r2SCAN on HSE06 geometries gives the fluorine interstitial (F_i) in alpha-quartz silicon dioxide (P3221) (charge 0, spin 1/2, about C1 symmetry, nucleus: O with 2 Si at 1.61 to 1.62 Å, 2.21 Å from the atom with the most spin) a ¹⁷O quadrupole coupling constant of -4.77 MHz and a spin-up minus spin-down electron count in the atom's Voronoi cell of 0.159 electrons.

r2SCAN on HSE06 geometries predicts that the carbon–carbon complex (C_O–C_O) in monoclinic hafnium dioxide (charge -1, spin 1/2, on the O site with 4 Hf at a mean 2.20 Å and the O site with 3 Hf at a mean 2.08 Å, about C1 symmetry, nucleus: O with 3 Hf at 2.02 to 2.14 Å, 2.97 Å from the atom with the most spin) has a ¹⁷O quadrupole coupling constant of 0.47 MHz and a spin-up minus spin-down electron count in the atom's Voronoi cell of 0.028 electrons.

r2SCAN on HSE06 geometries predicts that the chlorine–vacancy complex (Cl_O–V_O) in α-aluminium oxide (charge 0, spin 1/2, about C1 symmetry, nucleus: O with 4 Al at 1.82 to 2.04 Å, 3.31 Å from the atom with the most spin) has a ¹⁷O quadrupole coupling constant of 2.70 MHz and a spin-up minus spin-down electron count in the atom's Voronoi cell of 0.043 electrons.